Calculated properties

compound	space group	theory	remark	enthalpy of mixing ΔH_mix from the P4/nmm end members SrMnSi and SrReSi [meV/atom]
Sr₄Mn₃ReSi₄	#121	DFT-r2SCAN	doubtful: the cell and its end members may not have kept one structure	-70.66
Sr₂MnReSi₂	#115	DFT (LDA)	doubtful: it includes the strain energy of another functional's geometry	-0.855